Calculated properties

When a Si vacancy near the interface of SiO2 on 4H-SiC(11-20) (5.3 Å into the 4H-SiC from interface 1, at a site bonded to 4 C) is calculated with HSE06 (remark: one site in one model; one charge is only metastable; this method missed its lab check), the thermodynamic charge-state transition energy (-3/-4) measured from the valence band top of 4H-SiC is 3.30 eV, the EC − ε(-3/-4) of 4H-SiC is -0.16 eV, the (-3/-4) charge transition level above the VBM of amorphous SiO₂ is 5.68 eV and the E_CBM(a-SiO₂) − ε(-3/-4) is 1.79 eV.